Crystal  Symmetry  System  Theory  Remark  Result
tetragonal Nb2Ag  I4/mmm, tetragonal  -  PBEsol  -  ρλ along the c-axis 13.88 10⁻¹⁶ Ω m²
BaTa2O6  Pbam  -  PET-OMat-S+D3(BJ) (machine-learned potential)  -  lowest optical-branch frequency at the BZ center (negative for an imaginary mode) 50.47 1/cm
orthorhombic TiAl3  Pmmm, orthorhombic  -  WC  doubtful  average electron speed at the Fermi level 3.773 10⁵ m/s
TiO2-II  Pbcn  +1.2% uniaxial strain along [010]  GFN1-xTB (tight binding)  -  strain energy 0.663 meV/atom; applied uniaxial stress (σ > 0 for tension) 1.967 GPa
full-Heusler TaFe2Al  Fm-3m  -  LDA  -  volume per atom 12.2 Å³/atom
cubic NaSrBi  F-43m, cubic  -  PET-MAD-S 1.6 (machine-learned potential)  -  bulk modulus K 22 GPa
monoclinic SbAsTe2Se  Cm, monoclinic  -  rVV10  doubtful: the gap is so narrow that the bands may be inverted  effective mass of electrons 0.10 m₀
In2Ga4AsP3Sb2  C2  -  r²SCAN  -  mean Ga-site bond distance (CN = 4) 2.479 angstrom
triclinic SnPbGe2Si8  P1, triclinic  (010) biaxial strain, ε∥ = +2.4%, ε⊥ = 0  HSE06  -  calculated minimum direct energy gap 0.912 eV; strain energy 15.24 meV/atom; direction-averaged in-plane stress σip (positive for tension) 4.224 GPa
cubic LiZrRhSn  F-43m, cubic  -  LDA  -  ΔEf -0.83 eV/atom
monoclinic AgZnAlTe3  Cm, monoclinic  -  PBEsol+SOC  -  directionally averaged hole effective mass (harmonic mean) 0.156 m₀
tetragonal HfZrO4  I-4m2, tetragonal  +0.75% (001) biaxial strain  r²SCAN  -  cell length a 4.026 angstrom; unit-cell parameter c 10.50 angstrom; theoretical density 6.512 g/cc; average distance from each atom to its closest neighbor 2.073 angstrom; shortest O–X distance (X in the first shell) 2.067 angstrom; largest O–ligand distance in the first coordination shell 2.154 angstrom